We ran HSE06 on B on C's site next to B on Si's site in 3C-SiC [F-43m] (3C polytype, charge -1, spin 1/2, about C3v symmetry, nucleus: Si with 4 C at 1.88 to 1.89 Å, 4.79 Å from the atom with the most spin, mean of 3 alike) and found that its Voronoi spin population of the atom is 0.003 electrons, its spin-up minus spin-down p occupation in the atom's PAW sphere is 0.001 electrons and its d contribution to the site's PAW-sphere spin magnetisation is 0.001 electrons.

When zirconium substituting for hafnium complexed with zirconium substituting for hafnium in polar orthorhombic hafnium oxide [Pca21] (charge -1, spin 1/2, about C1 symmetry, nucleus: Hf with 7 O at 2.06 to 2.23 Å, 3.51 Å from the atom with the most spin) is calculated with HSE06 (remark: the electron may be partly the host's own), the Voronoi spin population of the atom is 0.013 electrons, the s-orbital spin population in the atom's PAW sphere is 0.001 electrons and the d contribution to the site's PAW-sphere spin magnetisation is 0.012 electrons.

When S on Si's site in diamond cubic Si [Fd-3m] (charge +1, spin 1/2, about Td symmetry, nucleus: Si with 4 Si at 2.36 Å, 6.59 Å from the atom with the most spin, mean of 12 alike) is calculated with PBEsol on HSE06 geometries, the Voronoi spin population of the atom is 0.001 electrons.